{"compound": "H-covered Si(001)-2×1, strained by +1.5% in its plane", "system": "reaction GeH4(g) + H* → GeH3* + H2(g) (exchange with a surface group; the molecule's Ge atom gives one of its own H atoms to the leaving group, and takes the surface's) at a surface Si atom, 2.44 nm² cell", "method": "transition-state theory on r²SCAN+rVV10", "remark": "not checked against measurements; a lower path may exist", "lg(r/s⁻¹) per free surface site, gas → TS, 1 Torr, 400 °C": -9.5, "lg(r/s⁻¹) per free surface site, gas → TS, 1 Torr, 600 °C": -6.1, "lg(r/s⁻¹) per free surface site, gas → TS, 1 Torr, 800 °C": -3.9, "lg(r/s⁻¹) per free surface site, gas → TS, 1 Torr, 1000 °C": -2.4}
{"compound": "β-Si3N4(0001) with 6.0 NH2 and 6.0 NH per nm²", "system": "etch step (*N)2(*NH)SiF + HF(g) → (*N)(*NH)SiF2 + *NH (HF breaking the Si-N back bond (to *N), with a neighbouring group of the surface as the proton's relay), 1.50 nm² cell", "method": "transition-state theory on RPBE//r²SCAN+rVV10", "remark": "r2SCAN+rVV10 missed its lab check on barriers", "log10 of the pseudo-first-order rate constant in s⁻¹ per free site, from the gas at 1 Torr and 250 °C": -15.4, "log10 of the pseudo-first-order rate constant in s⁻¹ per free site, from the gas at 1 Torr and 600 °C": -8.3, "log10 of the unimolecular rate constant in s⁻¹ at 25 °C, adsorbed state to transition state": -25.0, "log10 of the unimolecular rate constant in s⁻¹ at 250 °C, adsorbed state to transition state": -8.9, "log10 of the unimolecular rate constant in s⁻¹ at 600 °C, adsorbed state to transition state": -0.3}
{"compound": "amorphous SiO2 with a free OH density of 1.4 nm⁻²", "system": "etch step (*O)3Si(OH) + H2O(g) → (*O)2Si(OH)2 + *OH (H2O breaking the Si-O back bond, with a neighbouring group of the surface as the proton's relay), at the Si that starts bonded to O at 1.62, O at 1.64, O at 1.64 and O at 1.66 Å, whose 1.64 Å bond breaks, 1.45 nm² cell", "method": "transition-state theory on r²SCAN+rVV10", "remark": "this method missed its lab check on barriers; a higher saddle may lie on the way; one patch of a glass that a learned potential made; one site of one small amorphous model; other bonds change too; the surface is metastable, as it has a lower form", "common logarithm of the rate in s⁻¹ per empty site for crossing the barrier from the gas at 1 Torr and 250 °C": -8.7, "common logarithm of the rate in s⁻¹ per empty site for crossing the barrier from the gas at 1 Torr and 600 °C": -4.8, "common logarithm of the rate coefficient in s⁻¹ for crossing the barrier from the adsorbed state at 25 °C": -21.7, "common logarithm of the rate coefficient in s⁻¹ for crossing the barrier from the adsorbed state at 250 °C": -7.3, "common logarithm of the rate coefficient in s⁻¹ for crossing the barrier from the adsorbed state at 600 °C": 0.3}
{"compound": "clean 2×1 two-atomic-layer Ge film on Si(001)", "system": "reaction SiH2Cl2(g) → SiHCl2* + H* (dissociative adsorption) at the two atoms of one dimer (bare Ge and bare Ge), 2.36 nm² cell", "method": "transition-state theory on HSE06-D3(BJ)//r²SCAN+rVV10", "remark": "r2SCAN+rVV10 missed its lab check on barriers", "lg(r/s⁻¹) per free surface site, gas → TS, 1 Torr, 400 °C": 0.4, "lg(r/s⁻¹) per free surface site, gas → TS, 1 Torr, 600 °C": 0.6, "lg(r/s⁻¹) per free surface site, gas → TS, 1 Torr, 800 °C": 0.8, "lg(r/s⁻¹) per free surface site, gas → TS, 1 Torr, 1000 °C": 1.0, "log10 of the rate coefficient in s⁻¹ for crossing the barrier out of the adsorbed state at 400 °C": 7.0, "log10 of the rate coefficient in s⁻¹ for crossing the barrier out of the adsorbed state at 600 °C": 8.0}
{"compound": "Ge(100)(2×1) with two H atoms per dimer (one on each Ge)", "system": "etch step (*Ge)2(*GeH)GeH + HF(g) → (*Ge)(*GeH)GeHF + *GeH (HF breaking the Ge-Ge back bond), 1.28 nm² cell", "method": "transition-state theory on r²SCAN+rVV10", "remark": "this method missed its lab check on barriers", "common logarithm of the rate in s⁻¹ per empty site for crossing the barrier from the gas at 1 Torr and 25 °C": -20.4, "common logarithm of the rate in s⁻¹ per empty site for crossing the barrier from the gas at 1 Torr and 250 °C": -10.3, "common logarithm of the rate in s⁻¹ per empty site for crossing the barrier from the gas at 1 Torr and 600 °C": -4.8, "common logarithm of the rate coefficient in s⁻¹ for crossing the barrier from the adsorbed state at 25 °C": -15.0, "common logarithm of the rate coefficient in s⁻¹ for crossing the barrier from the adsorbed state at 250 °C": -3.4}
{"compound": "otherwise clean GaAs(001)-c(4×4)α", "system": "reaction AsH3(g) + CH3* → AsH2* + CH4(g) (exchange with a surface group; the molecule's H atom bonds to the surface group's C atom, and the rest of the molecule stays on the surface) at a surface Ga atom, a neighbouring As bears H, the dimer is the middle one of its block, 1.28 nm² cell", "method": "transition-state theory on r²SCAN+rVV10", "remark": "not checked against measurements", "lg(r/s⁻¹) per free surface site, gas → TS, 1 Torr, 400 °C": -4.4, "lg(r/s⁻¹) per free surface site, gas → TS, 1 Torr, 550 °C": -3.1, "lg(r/s⁻¹) per free surface site, gas → TS, 1 Torr, 700 °C": -2.3, "log10 of the rate coefficient in s⁻¹ for crossing the barrier out of the adsorbed state at 400 °C": 2.1, "log10 of the rate coefficient in s⁻¹ for crossing the barrier out of the adsorbed state at 550 °C": 3.9, "log10 of the rate coefficient in s⁻¹ for crossing the barrier out of the adsorbed state at 700 °C": 5.2}
{"compound": "bare wz-ZnO(10-10) slab", "system": "etch step CF4(g) → CF3 (on 1 O) + F (on 2 Zn) (CF4 breaking its C-F bond), 1.34 nm² cell", "method": "transition-state theory on RPBE//r²SCAN+rVV10", "remark": "not checked against measurements", "common logarithm of the rate in s⁻¹ per empty site for crossing the barrier from the gas at 1 Torr and 25 °C": -40.1, "common logarithm of the rate in s⁻¹ per empty site for crossing the barrier from the gas at 1 Torr and 250 °C": -21.9, "common logarithm of the rate in s⁻¹ per empty site for crossing the barrier from the gas at 1 Torr and 600 °C": -12.0}
{"compound": "4H-polytype SiC, (000-1) surface with bilayer steps, remaining dangling bonds terminated by H", "system": "reaction C2H2(g) → C2H2* (addition to dangling bonds; one C atom bonds to the bare site) at a bare Si atom at a step's edge, a neighbouring Si bears H, 2.62 nm² cell", "method": "transition-state theory on rev-vdW-DF2//r²SCAN+rVV10", "remark": "r2SCAN+rVV10 missed its lab check on barriers; a lower path may exist", "lg(r/s⁻¹) per free surface site, gas → TS, 1 Torr, 1100 °C": 4.4, "lg(r/s⁻¹) per free surface site, gas → TS, 1 Torr, 1350 °C": 4.4, "lg(r/s⁻¹) per free surface site, gas → TS, 1 Torr, 1600 °C": 4.4}